With HSE, we obtain for interstitial Ta (Ta_{i}) in ordered In0.25Al0.75As [P-43m, cubic] (an ordered alloy) (remark: a lower state may be missing; this method missed its lab check on levels) a zero phonon line (hole capture at charge +1) of 1.13 eV, a relaxation energy (hole capture at charge +1) of 0.17 eV, a mean phonon energy (hole capture at charge +1) of 32 meV, a lower bound on the Huang Rhys factor (hole capture at charge +1) of 5.4, a classical barrier to nonradiative capture (hole capture at charge +1) of 1.30 eV and an emission peak if radiative (hole capture at charge +1) of 0.95 eV.

With HISS, we obtain for the vacancy–C complex (VO–CO) in monoclinic gallium sesquioxide (on the O site with 4 Ga neighbours at a mean 2.01 Å and the O site with 3 Ga neighbours at a mean 1.87 Å, net spin 1 μB at charge +3 and 0 μB at charge +2) (remark: one charge is never the lowest (negative U); the pair isn't bound at some charges; the host also self-traps holes; such barriers missed their lab check, and real ones can be far lower) a Marcus capture barrier (hole capture at charge +2) of 0.03 eV.

With r²SCAN with HSE06 band edges, we obtain for S on O's site in MgZnO2 [Pmc21] (an ordered alloy, on the 2a site with 2 Mg + 2 Zn neighbours at a mean 1.98 Å) (remark: a further charge may be stable) a highest stable charge of 2 e and a lowest stable charge of 0.00 e.

Calculations on Ge on Y's site next to N on O's site in cubic Y2O3 [Ia-3] (charge +3, C1 symmetry, local vibrational mode: the 2nd highest of 2, mainly a stretch of Ge-N) with r²SCAN (remark: its lab check passed, but had no case like this; may lie within the host's longitudinal optical band) yield an isotope shift of the harmonic wavenumber (¹⁵N in place of ¹⁴N at the defect's N) of -10.8 cm-1.

Calculations on thermal ALD of Ti5Si3 on Si/Ti-terminated Ti5Si3(0001) from TiCpCl3, then SiH4, then H2 (doses: 10 Pa for 2 s then 100 Pa for 10 s then 100 Pa for 10 s, with 5 s purges) with a mean-field microkinetic model on rev-vdW-DF2 (worse than guessing on published processes) (remark: this model missed its lab check; the model has no sink for the precursor's carbon, so any that stays limits growth; no growth of Ti5Si3; that may be false, as this functional puts deposition too far uphill) yield a net Si growth per cycle (100 °C) of 0.00 atoms/nm² and a net Ti growth per cycle (100 °C) of 0.00 atoms/nm².

With GGA-PBEsol, we obtain for the band of the O-H stretch of OH bonded to Ga and In (one mode per cell) at the reacting site after the step O-HfCl3* + H2O → O-HfCl2(OH)* + HCl (earlier: HfCl4 binds at O-H and loses Cl as HCl) on OH-terminated amorphous InGaZnO4 (6.9 OH nm⁻²) (1.2 nm² cell) (remark: not checked against measurements; one small patch, and a learned potential made the glass; other bonds also changed, which the equation doesn't show; the product may have lower forms) an infrared intensity (per cell, field normal to the surface) of 21 km/mol.

Calculations on the elementary step Si2Cl6* → 2 SiCl3* on a CoSi(100) slab exposing both Co and Si and precovered with 3.4 CO/nm² (1.17 nm² cell) with harmonic transition-state theory on rev-vdW-DF2 (remark: this method missed its lab check on clean surfaces' barriers; only an estimate, as no saddle converged; may be too fast, as any rise to the separated fragments isn't counted) yield a log10 of the forward rate constant in s⁻¹ (200 °C) of 3.9, a log10 of the forward rate constant in s⁻¹ (300 °C) of 5.4 and a log10 of the forward rate constant in s⁻¹ (400 °C) of 6.5.

With r²SCAN+rVV10, we obtain for the band of the in-plane vibration of H bonded to three Mo (mixed with the up-and-down vibration of H bonded to three Mo; 2 modes per cell) at the reacting site after the step OH* → O* + H* (earlier: OH is adsorbed alone) on bare Mo(110) (1.1 nm² cell) (remark: such values missed their lab check in r2SCAN+rVV10; the product may have lower forms) a harmonic wavenumber (intensity-weighted mean) of 810 cm-1 and a harmonic wavenumber with D in place of H of 573 cm-1.

With HSE, we obtain for the Si–N complex (SiLa–NO) in hexagonal lanthanum sesquioxide (in its lowest form at each charge) (remark: not checked against measurements) a relaxation volume (charge +2, Fermi level at the valence band top) of -2.2 Å³, a relaxation volume (charge +2, Fermi level at the conduction band bottom) of -0.6 Å³, a slope of the formation energy with tensile biaxial strain in the (001) plane (charge +2, Fermi level at the valence band top) of 165 meV/%, a slope of the formation energy with tensile strain under uniaxial stress along [100] (charge +2, Fermi level at the valence band top, minimum over orientations) of -73 meV/% and a slope of the formation energy with tensile strain under uniaxial stress along [100] (charge +2, Fermi level at the valence band top, maximum over orientations) of 97 meV/%.

With r²SCAN + harmonic transition-state theory, we obtain for a-HfO2/a-SiO2 interface with a nearby oxygen vacancy (1.3 Å into the amorphous HfO2 from interface 2, total charge 0, reaction: the O vacancy + H2 → 2 H on its cations) (remark: one path at one site in one model; only H's modes are counted; no tunnelling; not checked against measurements) a kinetic isotope effect on the forward rate, hydrogen over deuterium (at 125 °C) of 2.1, a kinetic isotope effect on the forward rate, hydrogen over deuterium (at 400 °C) of 1.9, a kinetic isotope effect on the reverse rate, hydrogen over deuterium (at 125 °C) of 1.2 and a kinetic isotope effect on the reverse rate, hydrogen over deuterium (at 400 °C) of 1.3.

With r²SCAN, we obtain for the H–H complex (H_{i}–H_{i}) in CaF2 (calcium difluoride) [Fm-3m, cubic] (charge 0, D3d symmetry) a bond length H-H (at the defect) of 0.729 Å and a net spin moment of 0 μB.

With r²SCAN molecular dynamics, we obtain for one impact of a neutral 50 eV Ar atom on (100) surface of silicon, initially bare with p(2×2) buckled dimers, after addition of 10.2 chlorine atoms per square nanometer (incident along the normal, aimed at a point 0.1 Å from the highest atom, which is Cl, on a line that passes 0.10 Å from Cl 1.0 Å above the top and 1.68 Å from Si at the top, slab at 0 K) (remark: not checked against measurements; not converged with the k-mesh; a longer run might end differently; one trajectory, not a mean) a number of the slab's bonds left broken (between the atoms that remain, after relaxing) of 17 and a number of new bonds in the slab (between the atoms that remain, after relaxing) of 18.

With ωB97X-D3(BJ), we obtain for the product complex for the gas-phase ligand-exchange reaction IrF6 + Ga(CH3)3 → Ir(CH3)F5 + Ga(CH3)2F (quartet) an entropy at 298 K and 1 bar relative to the separated reactants of -115.9 J/(mol K), a F-Ga distance (shorter additional bond between the two reactants) of 1.88 Å, a F-Ga Mayer bond order (shorter additional bond between the two reactants) of 0.59, a F-Ga distance (longer additional bond between the two reactants) of 2.08 Å, a F-Ga Mayer bond order (longer additional bond between the two reactants) of 0.31 and a total Hirshfeld charge on the first reactant's atoms of -0.61 e.

With PBEsol on HSE06 geometries, we obtain for the Zr–Hf complex (ZrSi–HfSi) in α-quartz silicon(IV) oxide (charge -1, spin 1/2, about C1 symmetry, nucleus: O with 1 Hf at 1.92 Å and 1 Zr at 1.98 Å, 1.98 Å from the atom with the most spin) (remark: a lower, rearranged state exists) an isotropic ¹⁷O hyperfine coupling a of -3.82 MHz, an axial ¹⁷O hyperfine coupling b (A∥ = a + 2b) of -8.88 MHz and a net spin on the atom (in its Voronoi cell) of 0.079 electrons.

Calculations on a surface Ag atom (bonded to H and 9 Ag; 0.1 Å above the adsorbate-free surface's top heavy atom; one of 3 alike) beside the adsorbed product of the step H2O → OH* + H* (H2O dissociates at a bond to H) on bare Ag(111) (coverage 0.87 per nm²) with r²SCAN+rVV10 (remark: the product may have lower forms) yield a bond length Ag-H of 1.92 Å, a shortest bond length Ag-Ag of 2.85 Å and a longest bond length Ag-Ag of 2.94 Å.

With PBE0-D3(BJ)//ωB97X-D3(BJ), we obtain for the gas-phase dissociation Sc(NH2)(OiPr)2 → Sc(OiPr)2 + NH2 (remark: not checked against measurements) a bond dissociation energy at 0 K of 4.09 eV.